We ran PBEsol on In₃ScO₆ in No. 146 and found that its formation energy is -2.11 eV per atom. We ran PBE+D3 on CdO in F-43m and found that its formation energy is -1.09 eV per atom. Measurements on CdO (cubic, Fm-3m) find a formation enthalpy of -258.4 kJ/mol, or -1.339 eV/atom (298 K). We ran r2SCAN on zinc blende AlAs and found that its formation energy is -0.63 eV per atom. Experimentally, it has a formation enthalpy of -116.3 kJ/mol (298.15 K). When RuAsP in No. 31 is calculated with r2SCAN (remark: doubtful: it includes the strain energy of another functional's geometry), the formation energy is -0.56 eV per atom. We ran r2SCAN on TaSTe in No. 216 (remark: doubtful: it includes the strain energy of another functional's geometry) and found that its formation energy is -0.77 eV per atom. When HfGeZrTiO8 in Pm is calculated with PBEsol, the formation energy is -2.91 eV per atom. When Cd₃ZnLi₄As₄ in No. 215 is calculated with PBE, the formation energy is -0.49 eV per atom. When AlB₃P₄ in No. 215 is calculated with PBE, the formation energy is -0.22 eV per atom. When a 2D form of GaInS₂ in No. 186 (number of layers: 1) is calculated with r²SCAN+D4, the formation energy is -0.72 eV per atom. When NbTaLi₈K₂O₁₀ in No. 1 is calculated with SevenNet-0 (machine-learned potential), the formation energy is -2.26 eV per atom. We ran optB88-vdW on SnHf₂S₆ in No. 12 and found that its formation energy is -1.38 eV per atom. When Ti₃HfSi₃Ge in No. 6 is calculated with PBE, the formation energy is -0.73 eV per atom. We ran PET-MAD-S 1.6 (machine-learned potential) on LaLi₃PSb in No. 156 and found that its formation energy is -1.05 eV per atom. We ran SevenNet-l3i5+D3(BJ) (machine-learned potential) on gamma-GaSe in No. 160 and found that its formation energy is -0.56 eV per atom. When GaSe (phase not stated) is measured, the formation enthalpy is -35 kcal/mol (298 K, combustion calorimetry). When NbTaYLaO₈ in No. 5 is calculated with PBEsol, the formation energy is -3.30 eV per atom. We ran MACE-MPA-0 (machine-learned potential) on ZrHfO₄ in No. 4 and found that its formation energy is -3.61 eV per atom. When Sn₃O₄ in No. 135 is calculated with r2SCAN, the formation energy is -1.57 eV per atom. We ran r²SCAN+rVV10 on GeBiSbSe4 in R3m and found that its formation energy is -0.29 eV per atom. We ran LDA on GaAlLu₆O₁₂ in No. 148 and found that its formation energy is -3.67 eV per atom. When Ga₂In₂TeSe₃ in No. 42 is calculated with PBEsol, the formation energy is -0.41 eV per atom. When Hf₃Si₃N₈ in No. 44 is calculated with revTPSS (remark: doubtful: it includes the strain energy of another functional's geometry), the formation energy is -1.11 eV per atom. When a sheet of Ge4SSeTe2 in P21/m (1 layer) is calculated with rev-vdW-DF2, the formation energy is -0.12 eV per atom. When TiVNbHfO₈ in No. 47 is calculated with PBE (remark: doubtful: it includes the strain energy of another functional's geometry), the formation energy is -2.80 eV per atom. When a 2D form of SbScSe₂Te in No. 160 (number of layers: 1) is calculated with LDA (remark: doubtful: it includes the strain energy of another functional's geometry), the formation energy is -0.77 eV per atom.